Simulation summary

In1 O3 Sc1 [P2/m, #10] by PBEsol → formation energy -2.3 eV per atom
ilmenite-type ZnTiO₃ [R-3, #148], -0.5% uniaxial deformation along [0001] by HSE06+BSE → binding energy E_bind of the lowest momentum-direct exciton 0.419 eV, first bright exciton energy EX 4.467 eV, RI at 589 nm (incl. excitons) 2.397